Ag₃AsSe₃ (R3c), (112̄0) facet by PET-MAD, on structures that it relaxed and DFT didn't (remark: on (11−20)) -> barrier to splitting gaseous H2S by a learned potential, which relaxed the structures 0.00 eV